Simulation summary

| Crystal | Symmetry | Method | Remark | Formation energy [eV per atom] |
|---|---|---|---|---|
| AuBaCuGe2 | I-4m2 | GGA-PBEsol | - | -0.44 |
| AuF4Rb | Immm | GGA-PBEsol | - | -1.76 |
| Al3Rh | Cmcm | MS-B86bl | doubtful: it includes the strain energy of another functional's geometry | -0.69 |
| Ir3Mo4Rh | I4/mmm | DFT-LDA | doubtful: it includes the strain energy of another functional's geometry | -0.28 |
| Hf2NbRh6Zn3 | Immm | WC | doubtful: it includes the strain energy of another functional's geometry | -0.74 |
| ordered Mg0.25Cd0.75S0.75Te0.25 | Pmn21 | HSE06 hybrid DFT | - | -0.90 |
| BaHOBr | P63mc | GGA-PBEsol | - | -2.10 |
| CuSn2GaO4 | C2/m | r2SCAN meta-GGA | - | -1.35 |
| FeSe2TaTe | Pm | r2SCAN meta-GGA | not the ground state; doubtful: it includes the strain energy of another functional's geometry | -0.55 |
| Ru2RhNiAl4 | Pmm2 | optB86b-vdW | - | -0.79 |
| SrNiMn2 | R3m | LAK | not the ground state; doubtful: it includes the strain energy of another functional's geometry | 0.03 |
| Al2MoPt | P4/mmm | PET-MAD-S 1.6 (machine-learned potential) | doubtful: it relaxed to a cell whose proportions differ from the given one's by over 8% | -0.61 |